Q: What does r2SCAN give for tetragonal Ni4CuAl5 (space group P4/mmm, #123) (remark: metallic, and in good metals electrons carry most of the heat)?
A: The electronic thermal conductivity by Wiedemann Franz at 300 K is 110 W/(m K), the bulk over shear modulus is 2.08, the longitudinal sound speed is 6.78 km/s, the transverse sound speed is 3.67 km/s, the mean sound speed is 4.10 km/s, the Debye temperature is 533 K and the minimum lattice thermal conductivity is 1.5 W/(m K).